Simulation summary

We ran r2SCAN on CuMg₃Rh₂Y₃ [P6̄2m] and found that its partial DOS of Y 4d states at E_F per eV and Y atom is 0.99, its partial DOS of Rh 4d states at E_F per eV and Rh atom is 0.32 and its partial DOS of Cu 3d states at E_F per eV and Cu atom is 0.083.
We ran r2SCAN on La6Si2Bi [Immm] and found that its partial DOS of La 5d states at E_F per eV and La atom is 0.83, its partial DOS of La 4f states at E_F per eV and La atom is 0.077, its partial DOS of Si 3p states at E_F per eV and Si atom is 0.14, its partial DOS of Bi 6s states at E_F per eV and Bi atom is 0.007 and its partial DOS of Bi 6p states at E_F per eV and Bi atom is 0.083.
When As₂PSc₃ [P3̄m1] is calculated with r2SCAN, the partial DOS of Sc 3d states at E_F per eV and Sc atom is 0.13, the partial DOS of As 4s states at E_F per eV and As atom is 0.00, the partial DOS of As 4p states at E_F per eV and As atom is 0.085 and the partial DOS of P 3p states at E_F per eV and P atom is 0.065.
We ran r2SCAN on CuAu5In2 [Pbam] and found that its partial DOS of Cu 3d states at E_F per eV and Cu atom is 0.10, its partial DOS of Au 5d states at E_F per eV and Au atom is 0.081, its partial DOS of In 5s states at E_F per eV and In atom is 0.11 and its partial DOS of In 5p states at E_F per eV and In atom is 0.37.